Simulation summary

Crystal  Case  Method  Calculated widest gap near the Fermi level [eV]  Calculated gap between filled and empty levels [eV]  Net spin moment of the cell [μB]  Largest spin moment on one atom [μB]  expt.
LiNbO3-type zinc metatitanate  Re on the Zn site, 1 in 8  DFT-HSE06  1.971  0.703  1  1.167  undoped ZnTiO3 (R-3): band gap 3.1 eV